First-principles data

Q: What does PBEsol give for beta-AlAgO2 (-3.6% biaxial strain in the (001) plane, other dimensions held) (remark: doubtful)?
A: The mean high-frequency relative permittivity is 4.587 and the long-wavelength index of refraction (isotropic average) is 2.142.

Task: estimate the PBEsol result for IrSnTe (P21/c) (-3% biaxial strain in the (001) plane).
Answer: average in-plane stress (σ_xx + σ_yy)/2 (tensile > 0) -8.656 GPa

Task: estimate the LDA result for AlCoRuTa (P4mm, tetragonal).
Answer: computed band-gap energy 0.00 eV

Q: What does GAM give for TeAsCl (P6_3mc, hexagonal)?
A: The harmonic average of the effective mass of holes over crystal directions is 0.853 m₀.